1. SnO (tin oxide) [No. 64]: DFT-HSE06 computed band gap 2.09 eV; vs experiment: SnO (P4/nmm): band gap 0.7 eV
2. Mn₄FeP₃ (manganese iron phosphide) [No. 182]: DFT-PBE computed band gap 0.00 eV